Q: What does HSE06 give for the (H_i + N_i) complex in monoclinic HfO2 (#14) (spin state with total moment 0 μB for defect charge +2 and 1 μB for defect charge +1, metastable form of the defect at charge +1) (remark: one charge is never the lowest (negative U); the host also self-traps holes; such values missed their lab check)?
A: The emission FWHM at 0 K for hole capture in charge state +1 is 0.54 eV.